Simulation summary

compound & symmetry & method & calculated band gap [eV] \\
\hline
orthorhombic Al2Co4RuSi3 & Amm2 & PBEsol+DMFT & 0.00 \\